Q: What does MACE-MPA-0 (machine-learned potential) give for Mg substituting for Mn in MnCo2Al [Fm-3m] (1 in 8)?
A: The substitutional energy is 0.75 eV.

Q: What does DFT-HSE06 give for In_Tl in Tl₂Pt₂O₇ pyrochlore (1/8 substitution) (remark: doubtful: it includes the strain energy of another functional's geometry)?
A: The substitutional energy is -2.43 eV.

Task: estimate the MACE-MPA-0 (machine-learned potential) result for Ge_In (site 3 of 3) in ordered CuIn₀.₇₅Al₀.₂₅Se₂ [P1, no. 1] (1/6 substitution).
Answer: substitutional energy 1.14 eV

Q: What does DFT-r2SCAN give for Au substituting for Ag (4-fold site) in BaAg2BiP [P4/nmm] (1 in 16)?
A: The substitutional energy is 0.03 eV.

Task: estimate the DFT-HSE06 result for Ti substituting for In (3-fold site) in In3Se4 [R-3m] (1 in 12) (remark: doubtful: it includes the strain energy of another functional's geometry).
Answer: substitutional energy -1.10 eV

Q: What does DFT (LDA) give for Ti_Zn (site 1 of 3) in tetragonal zinc phosphide (1/24 substitution) (remark: doubtful: it includes the strain energy of another functional's geometry)?
A: The substitutional energy is -0.60 eV.

Q: What does rVV10 give for Ge_Ga (site 3 of 4) in ordered GaTe₀.₂₅Se₀.₇₅ [Pmn2₁, no. 31] (1/16 substitution)?
A: The substitutional energy is 1.29 eV.

Q: What does DFT-PBEsol give for Sb_Sn in Bi1 Cu1 Sn1 [F-43m, no. 216] (1/8 substitution)?
A: The substitutional energy is 0.23 eV.

Task: estimate the DFT-PBEsol result for Bi_Te (site 4 of 4) in Cd5 Hg1 S2 Te4 [P3m1, no. 156] (1/12 substitution).
Answer: substitutional energy 1.61 eV

Task: estimate the BEEF-vdW result for Cr_Mo in Mo1 S4 Se2 W2 [P-6m2, no. 187] (1/4 substitution) (remark: doubtful: it includes the strain energy of another functional's geometry).
Answer: substitutional energy 0.67 eV

Q: What does DFT-HSE06 give for Fe_Zn (site 3 of 4) in Mg1 O3 Zn2 [Amm2, no. 38] (1/8 substitution) (remark: doubtful: it includes the strain energy of another functional's geometry)?
A: The substitutional energy is 0.05 eV.

Q: What does DFT-PBEsol give for vanadium replacing Ti (site 2 of 2) in Hf1 O8 Si1 Ti2 [Cmm2, no. 35] (1/4 substitution)?
A: The substitutional energy is 2.35 eV.

Task: estimate the DFT-HSE06 result for Pb_Sb in Sb2 Si1 Y4 [I-42d, no. 122] (1/8 substitution).
Answer: substitutional energy 1.12 eV

Task: estimate the r2SCAN+D3(BJ) result for P_Se in 2H-niobium diselenide (1/16 substitution).
Answer: substitutional energy 1.11 eV

Q: What does DFT-HSE06 give for Sn substituting for Mg in Ca4MgIn3 [R-3m] (1 in 4)?
A: The substitutional energy is -0.82 eV.

Task: estimate the MS0 result for Au_Pd (site 3 of 3) in Pd5 Pt3 [R-3m, no. 166] (1/20 substitution) (remark: doubtful: it includes the strain energy of another functional's geometry).
Answer: substitutional energy 0.08 eV

Task: estimate the DFT-PBEsol result for vanadium replacing Mo in a sheet of molybdenum ditelluride (1/12 substitution) (remark: doubtful).
Answer: substitutional energy 0.16 eV

Task: estimate the PBEsol+D3(BJ) result for Pb_Ga (next to 2 N) in As2 Ga3 N1 [C222₁, no. 20] (1/12 substitution) (remark: doubtful: it includes the strain energy of another functional's geometry).
Answer: substitutional energy 1.96 eV

Task: estimate the DFT-r2SCAN result for La_Hf in Hf1 Nb3 O6 [R-3, no. 148] (1/4 substitution) (remark: doubtful: two programs disagree under PBEsol).
Answer: substitutional energy 1.77 eV

Q: What does DFT-HSE06 give for Al_Mg in ordered Mg₀.₂Cd₀.₄Hg₀.₄S [I-4m2, no. 119] (1/5 substitution) (remark: doubtful: it includes the strain energy of another functional's geometry)?
A: The substitutional energy is 1.18 eV.

Task: estimate the DFT-PBEsol result for Au_Al in corundum (aluminum oxide) (1/16 substitution).
Answer: substitutional energy 10.27 eV

Q: What does DFT (LDA) give for Re_Si in 1T-silicon ditelluride (1/9 substitution) (remark: doubtful: it includes the strain energy of another functional's geometry)?
A: The substitutional energy is 0.64 eV.

Task: estimate the r2SCAN+D3(BJ) result for Sc_Ti (site 1 of 3) in Sn2 Ti5 [C2/m, no. 12] (1/20 substitution).
Answer: substitutional energy 0.04 eV

Task: estimate the DFT-PBEsol result for Ag_Pt in Ir1 La8 Pt2 Ru1 [P2/m, no. 10] (1/8 substitution).
Answer: substitutional energy 2.33 eV

Q: What does DFT-PBEsol give for Si_Ga (site 1 of 3) in Al4 As1 Ga3 P6 [Cm, no. 8] (1/9 substitution)?
A: The substitutional energy is 1.27 eV.

Q: What does DFT-r2SCAN give for Ca_Mg in Mg1 Rb2 Se4 Zn2 [C2/m, no. 12] (1/4 substitution)?
A: The substitutional energy is -1.67 eV.

Task: estimate the DFT-PBEsol result for Sc_Bi in Bi2 Mg1 O6 [P4₂/mnm, no. 136] (1/8 substitution) (remark: doubtful).
Answer: substitutional energy -3.33 eV

Q: What does DFT-HSE06 give for Au substituting for Pd in Mg5PdZn2 [Fmmm] (1 in 8)?
A: The substitutional energy is 0.25 eV.

Task: estimate the r2SCAN+SOC result for S_As (site 2 of 2) in As5 In8 N3 [I-4m2, no. 119] (1/10 substitution) (remark: doubtful: it includes the strain energy of another functional's geometry).
Answer: substitutional energy -1.40 eV

Task: estimate the PET-OMat-S (machine-learned potential) result for Sb substituting for Te in Li2PdTeO6 [R3] (1 in 4).
Answer: substitutional energy -0.19 eV

Task: estimate the DFT-PBEsol result for P_N in Ca3 N3 W1 [P6₃/m, no. 176] (1/12 substitution).
Answer: substitutional energy 1.15 eV

Q: What does DFT-r2SCAN give for Si_As in As2 Cr3 O2 Sr2 [C2, no. 5] (1/8 substitution) (remark: doubtful: it includes the strain energy of another functional's geometry)?
A: The substitutional energy is 1.54 eV.